DFT results

We ran DFT (LDA) on tetragonal LaAsO4 (I41/amd, #141) and found that its theoretical minimum direct energy gap is 4.017 eV.